Computed values

CaMgSn2O6 [R3]; DFT-LDA (remark: doubtful: it includes the strain energy of another functional's geometry); energy of mixing from CaSnO3 and MgSnO3 in the R-3 structure 12.27 meV/atom